Simulation summary

1. monoclinic Ba2LaTaO6 [C2/m], +1% strain along the [100] axis, no transverse cell relaxation: HSE06 calculated smallest direct gap 5.145 eV
2. tetragonal Hf4Nb4Mo [I4/mmm], +2.4% strain along the [100] axis, no transverse cell relaxation: optPBE-vdW density of electronic states g(E) within roughly 0.2 eV on either side of the Fermi level 1.487 states/eV per atom
3. trigonal SnSi4C [P3m1], -2% equibiaxial strain in (0001): r²SCAN+rVV10 (remark: doubtful) total energy per atom referenced to zero strain 6.593 meV per atom
4. monoclinic Hf2InTe4 [P2/m]: HSE06 density of electronic states g(E) within roughly 0.2 eV on either side of the Fermi level 0.324 states/eV per atom, shear modulus (VRH average) 17.32 GPa, aggregate Young's modulus Y (VRH) 42.58 GPa, Hill-averaged Poisson ratio 0.229, polycrystalline longitudinal sound velocity 2.679 km/s, S-wave velocity of the polycrystalline material 1.588 km/s
5. tetragonal RuIn3 [P42/mnm], +1% equibiaxial strain in (110): CAM-B3LYP calculated energy gap 2.86 eV
6. Sc2Rh4Pd2B [I4/mmm]: PBEsol bulk modulus K 204 GPa
7. Sr2HfNbO6 [P4/mmm]: MACE-MPA-0 (machine-learned potential) (remark: without LO-TO splitting) maximum zone-center phonon frequency (no LO-TO splitting) 689 cm⁻¹
8. monoclinic Be2Ge2P3Bi [C2]: LDA mean atomic volume 19.0 Å³/atom
9. tetragonal Co2IrNi3Ga2 [P-4m2], +1.5% biaxial strain parallel to (001), zero out-of-plane strain: r2SCAN average nearest-neighbour interatomic distance 2.532 Å, shortest Co nearest-neighbour distance 2.533 Å, longest Co bond length in the first coordination shell 2.643 Å
10. La3Au2 [P4/mbm]: WC density of electronic states g(E) within roughly 0.2 eV on either side of the Fermi level 1.171 states/eV per atom
11. Na5CoSeO2 [P4/mmm]: evGW0@r²SCAN calculated energy gap 1.16 eV
12. monoclinic Cu3In4 [C2/m]: SevenNet-0 (machine-learned potential) mean atomic volume 20.4 Å³/atom